First-principles data

We ran r2SCAN on polar orthorhombic (Pca21) Hf0.5Zr0.5O2 with W on 6.25% of the cation sites and compensating vacancies on 3.12% of the cation sites (stress-free, one quasi-random Zr15Hf14W2O64 cell, uniform polarization reversal with oxygen crossing the cation planes, through Pbcm) (remark: the same calculation in r2SCAN+rVV10 missed its lab check; real films switch at far lower fields) and found that its intrinsic coercive field from the maximum slope of the switching path, forward is 17.3 MV/cm and its intrinsic coercive field from the maximum slope of the switching path, backward is 22.4 MV/cm.
We ran PBEsol on wurtzite AlN with Zr on 12.5% of the cation sites and compensating vacancies on 4.17% of the cation sites (stress-free, one quasi-random Al40Zr6N48 cell, uniform polarization reversal through the layered hexagonal structure) (remark: the same calculation in r2SCAN+rVV10 missed its lab check; real films switch at far lower fields) and found that its intrinsic coercive field from the maximum slope of the switching path, forward is 16.8 MV/cm and its intrinsic coercive field from the maximum slope of the switching path, backward is 16.5 MV/cm.